DFT results

At the r2SCAN + SOC level, rhombohedral Ag3Bi3MnSe8 (R-3m, No. 166) shows a magnetic anisotropy constant of -0.028 MJ/m³ and a magnetic anisotropy energy of -0.064 meV per magnetic atom.
At the r2SCAN level, tetragonal Sr5Sn2Bi (I4/mcm, No. 140) shows a volume of 37.7 Å³ per atom.
At the r2SCAN level, a neutral aluminum-site vacancy (V_Al) in Heusler Pd2HfAl (Al-rich growth conditions) (remark: ends as Pd on Al's site beside a vacancy of Pd) shows a change of net moment of 0.0 μB.
According to HSE06, a random solid solution of MgGe0.875Si0.125As2 (I-42d, No. 122) has a computed gap bowing of 0.26 eV.